crystal, symmetry, system, method, remark, result
TiIr2In, "P4/mmm, No. 123", "neutral nitrogen interstitial (N(i)), periodic cell with 32 atoms", HSE06, -, density of electronic states g(E) within roughly 0.4 eV on either side of the Fermi level 0.295 states/eV per atom
Mn4Fe3RuNi4Ga4, "P-43m, No. 215", -, PBEsol, -, density of electronic states g(E) within roughly 0.4 eV on either side of the Fermi level 0.722 states/eV per atom; spin polarization near the Fermi level 49.64 %; largest on-site spin moment 2.803 μB; magnetocrystalline anisotropy energy (positive for an easy axis) 0.000 meV/atom; MAE density (easy axis if positive) 0.000 MJ/m³; orbital moment of the most magnetic element 0.019 μB
Ca2CuAgCoO2S2, "I-4m2, No. 119", -, PBEsol, -, density of electronic states g(E) within roughly 0.4 eV on either side of the Fermi level 0.404 states/eV per atom; spin polarization near the Fermi level -74.51 %; enthalpy of mixing ΔH_mix from the I4/mmm end members Ca2Cu2CoO2S2 and Ca2Ag2CoO2S2 26.81 meV/atom
LaNi4Si, "Cmmm, No. 65", "hafnium dopant on a lanthanum site (HfLa), 1 out of 6", PBEsol, -, density of electronic states g(E) within roughly 0.4 eV on either side of the Fermi level 0.625 states/eV per atom
Ba4CaInAl5, "P-6m2, No. 187", "mercury dopant on an aluminum site (HgAl) (4-fold site), 1 out of 20", BEEF-vdW, -, density of electronic states g(E) within roughly 0.4 eV on either side of the Fermi level 0.648 states/eV per atom
MnRuNiAl, "F-43m, No. 216", -, PBEsol, -, density of electronic states g(E) within roughly 0.4 eV on either side of the Fermi level 0.711 states/eV per atom; spin polarization near the Fermi level 55.35 %; largest on-site spin moment 3.108 μB
Hf2Pd2Te7Cl, "C2/m, No. 12", dopants on nearby sites, r2SCAN+rVV10, -, density of electronic states g(E) within roughly 0.4 eV on either side of the Fermi level 0.391 states/eV per atom; energy change ΔE on forming the pair from isolated defects -0.161 eV
LaNi6Si4, "P-6m2, No. 187", "gallium dopant on a silicon site (GaSi) (9-fold site), 1 out of 12", PBEsol, -, density of electronic states g(E) within roughly 0.4 eV on either side of the Fermi level 0.563 states/eV per atom
La3Y2ScTe6, P-1, -, PBEsol, -, density of electronic states g(E) within roughly 0.4 eV on either side of the Fermi level 0.659 states/eV per atom
Ca2RuRh3Si4, "P-4m2, No. 115", "gold dopant on a rhodium site (AuRh) (site 2 of 3), 1 out of 12", r2SCAN, -, density of electronic states g(E) within roughly 0.4 eV on either side of the Fermi level 0.380 states/eV per atom
NbWTe4, P-3m1, "neutral Te vacancy (site 4 of 4), 48-atom cell", r2SCAN+rVV10, "doubtful: the cells may differ in a second way, such as a distortion that only some of them made, so their differences needn't come from the stated change", density of electronic states g(E) within roughly 0.4 eV on either side of the Fermi level 0.319 states/eV per atom
W2V2S7Se, P1, "Sb substituting for V (site 1 of 2), 1 in 4", HSE06+D3(BJ), -, density of electronic states g(E) within roughly 0.4 eV on either side of the Fermi level 0.039 states/eV per atom; spin polarization near the Fermi level -33.99 %; total spin moment per cell 3.959 μB; largest on-site spin moment 1.298 μB
Ru4BeSn7, "Imma, No. 74", two widely spaced dopants, HSE12s, -, density of electronic states g(E) within roughly 0.4 eV on either side of the Fermi level 0.467 states/eV per atom
MgScGa, P31m, "neutral Mg vacancy, 27-atom cell", rev-vdW-DF2, -, density of electronic states g(E) within roughly 0.4 eV on either side of the Fermi level 0.487 states/eV per atom
Ca2Ru2BC, "P4mm, No. 99", -, PBEsol, -, "density of electronic states g(E) within roughly 0.4 eV on either side of the Fermi level 0.655 states/eV per atom; polycrystalline shear modulus in the Voigt-Reuss-Hill approximation 33.87 GPa; E_VRH 77.01 GPa; enthalpy of mixing ΔH_mix from the P4/nmm end members CaRuB and CaRuC -5.757 meV/atom; speed of sound (longitudinal, polycrystalline) 4.293 km/s; polycrystalline transverse sound velocity 2.785 km/s"
Ir7Al, "Fm-3m, No. 225", -, optB88-vdW, -, density of electronic states g(E) within roughly 0.4 eV on either side of the Fermi level 0.811 states/eV per atom
ZrSi, C2/c, -, r2SCAN, -, density of electronic states g(E) within roughly 0.4 eV on either side of the Fermi level 0.329 states/eV per atom
GaB3N2P2, "Cm, No. 8", -, rVV10, -, density of electronic states g(E) within roughly 0.4 eV on either side of the Fermi level 0.110 states/eV per atom
MgLa2Zn3Ga4, C222, "Si substituting for Ga (site 2 of 3), 1 in 12", PBEsol, -, density of electronic states g(E) within roughly 0.4 eV on either side of the Fermi level 0.321 states/eV per atom
Ti3Sn, "Pm-3m, No. 221", "copper dopant on a titanium site (CuTi), 1 out of 24", PBEsol, -, density of electronic states g(E) within roughly 0.4 eV on either side of the Fermi level 1.387 states/eV per atom
Ti2Mo3, "R-3m, No. 166", -, PBEsol, -, density of electronic states g(E) within roughly 0.4 eV on either side of the Fermi level 1.008 states/eV per atom
Ca2Pd4PAs3, P-4m2, "neutral B interstitial, 40-atom cell", PBEsol, -, density of electronic states g(E) within roughly 0.4 eV on either side of the Fermi level 0.360 states/eV per atom
HfZrSbAs, P-6m2, "neutral As vacancy, 32-atom cell", PBEsol, -, density of electronic states g(E) within roughly 0.4 eV on either side of the Fermi level 0.471 states/eV per atom
modified-fluorite ruthenium(IV) oxide, -, -, LDA, -, density of electronic states g(E) within roughly 0.4 eV on either side of the Fermi level 0.564 states/eV per atom